{"compound": "beta-Ga2O3", "space_group": "C2/m", "system": "Cu_Ga, on the Ga site with 6 O neighbours at a mean 2.00 Å, net spin 3 μB at charge +1 and 2 μB at charge 0", "method": "HISS", "remark": "the host also self-traps holes; such values missed their lab check", "vertical absorption energy for exciting a valence band electron to the defect at charge +1 [eV]": 2.10}